DFT results

When Ag3Cu3Sn2 [Pm] is calculated with MACE-MPA-0 (machine-learned potential), the G_H is 21.10 GPa and the E_VRH is 58.25 GPa. When Mn6IrPt [P-6m2, no. 187] (biaxial ε_∥ = +1.5%, (0001) plane) is calculated with r2SCAN meta-GGA, the density of states at the Fermi level is 0.856 states/eV per atom. When CsCd4P3 [R-3m, no. 166] is calculated with PET-OMat-S (machine-learned potential), the elastic constant C44 is 17.79 GPa, the isotropic Poisson ratio (VRH) is 0.259, the aggregate compressional wave velocity V_P is 3.497 km s⁻¹, the speed of sound (shear waves, polycrystal) is 1.993 km s⁻¹ and the Debye temperature from elastic constants is 219.9 K. When InVO4 [I41/a, no. 88] (keeping the LuVO4 lattice) is calculated with vdW-DF, the calculated minimum direct energy gap is 1.705 eV. We ran EAM (force field) on Co2Al5 [P63/mmc, no. 194] (+3% biaxial strain parallel to (0001), zero out-of-plane strain) and found that its E(ε) − E(0) is 11.70 meV atom⁻¹ and its average in-plane stress (tensile positive) is 4.659 GPa. When In3GaTe2Se2 [P3m1, no. 156] (-2% strain applied along the [1-100] axis) is calculated with r2SCAN+D3(BJ), the mean atomic volume is 31.1 A^3/atom. We ran rev-vdW-DF2 on Pb2SnI6 [P3m1, no. 156] (biaxial ε_∥ = +3%, (0001) plane) and found that its average electron effective mass is 0.37 mₑ. When RbKLa2Te4 [C2/m] is calculated with GGA-PBE, the shortest bond length from K to its first coordination sphere is 3.631 angstrom and the maximum distance from K to its first-shell neighbors is 3.652 angstrom. When Li2NiIn [F-43m, no. 216] is calculated with PW91, the K_0 is 62 GPa. When BaPbSn2O6 [Amm2, no. 38] is calculated with MACE-MPA-0 (machine-learned potential), the lowest optical phonon frequency at Γ (imaginary shown as negative) is -41.54 cm⁻¹. We ran AIREBO (force field) on a two-dimensional crystal of C (-1% in-plane uniaxial strain perpendicular to the shortest lattice vector) (remark: without LO-TO splitting) and found that its maximum zone-center phonon frequency (no LO-TO splitting) is 1850 cm⁻¹. When Ge7C [Pmn21, no. 31] is calculated with r2SCAN+SOC (remark: doubtful: it includes the strain energy of another functional's geometry), the E_f is 0.34 eV per atom.